Computed values

With r2SCAN+rVV10, we obtain for cubic Sc3InN(100)/monoclinic As2S3(010) a shortest distance across of 2.50 Å and an interface dipole of -1.84 eV. With r2SCAN+rVV10, we obtain for face-centered cubic Al(111)/tetragonal BaNb4O6(001), fit 3 a work of separation of 1.13 J/m², a shortest distance across of 1.95 Å and a contact potential of 0.998 eV. With r2SCAN+rVV10, we obtain for Pm-3n V3Si(100) on I4/mcm BaTe2(112) a shortest distance across of 2.68 Å and an interface dipole of 0.375 eV. Calculations on Sc2Sn (Pnma) with DFT-r2SCAN yield a density of 5.02 g/cm³, an energy above competing phases of 43 meV/atom, a cohesive energy of 4.38 eV/atom and a states at Fermi level of 0.70 per eV per atom. With r2SCAN+rVV10 with HSE06 band edges, we obtain for Fm-3m MgO(100) on Pm-3m CsBr(100) a valence offset (film less substrate) of 1.75 eV and a conduction offset (film less substrate) of 2.88 eV. With r2SCAN+rVV10 with HSE06 band edges, we obtain for tetragonal MgF2(110) covered by monoclinic HfS3(001) a valence offset (film less substrate) of 4.71 eV and a conduction offset (film less substrate) of -2.98 eV. With r2SCAN+rVV10 with HSE06 band edges, we obtain for Rh(111) on YF3(001) (β-YF3 structure) an electron barrier of 4.69 eV. Calculations on face-centered cubic Pd(100)/tetragonal La2O2Te(101) with r2SCAN+rVV10 (remark: this method failed a lab check: work of separation) yield a work of separation of 1.45 J/m².